Compound & Symmetry & System & Theory & Remark & Result \\
\hline
TiWS3Se & #156 & on the lattice of NbWS3Se & LAK & - & D(E) averaged from about 0.4 eV below to about 0.4 eV above E_F 0.262 states/eV per atom \\
Zr4Ni5Au3Sn4 & P-43m & - & vdW-DF2 & doubtful & D(E) averaged from about 0.4 eV below to about 0.4 eV above E_F 0.483 states/eV per atom \\
strontium palladium iron arsenide SrPdFeAs2 & #22 & +2.4% uniaxial strain along [001] & MN15-L & - & D(E) averaged from about 0.4 eV below to about 0.4 eV above E_F 0.470 states/eV per atom; max. atomic spin moment m_s 3.137 μB \\
intermetallic FeCdIn5 & #40 & - & optPBE-vdW & - & D(E) averaged from about 0.4 eV below to about 0.4 eV above E_F 0.667 states/eV per atom; electron spin polarization in an energy window around E_F -33.40 %; max. atomic spin moment m_s 2.445 μB \\
intermetallic Ag3Rh3Ir6Al4 & #8 & on the lattice of Ag3Rh3Co6Al4 & r2SCAN & - & D(E) averaged from about 0.4 eV below to about 0.4 eV above E_F 0.738 states/eV per atom \\
intermetallic ScMn2Al5 & #139 & +1.6% biaxial strain in the (001) plane, other dimensions held & PBEsol & - & D(E) averaged from about 0.4 eV below to about 0.4 eV above E_F 0.479 states/eV per atom; max. atomic spin moment m_s 2.243 μB; E_strained − E_unstrained 6.608 meV per atom; ⟨σ_∥⟩ (tension positive) 4.305 GPa \\
VGeO4 & #65 & - & PBEsol & - & D(E) averaged from about 0.4 eV below to about 0.4 eV above E_F 0.427 states/eV per atom; electron spin polarization in an energy window around E_F 77.70 %; max. atomic spin moment m_s 0.792 μB; E − E(I41md ordering) -8.044 meV per atom \\
intermetallic IrCu11 & #189 & +1.5% biaxial strain in the (11-20) plane & LDA & - & D(E) averaged from about 0.4 eV below to about 0.4 eV above E_F 0.424 states/eV per atom \\